Computed values

compound, case, method, remark, shortest F–Cu interatomic distance [angstrom], Bader charge on the fluorine solute [e], V_Voronoi(F solute) [Å3]
interstitial F at the asymmetric 52.2° grain boundary (3 -4 0)/(2 -11 10) (Σ75) in fcc Cu, "site ranked 3 of 62 from the most stable by a learned potential, 1.04 solute atoms per nm²", r²SCAN, may depend on the cell's size, 2.02, -0.78, 11.8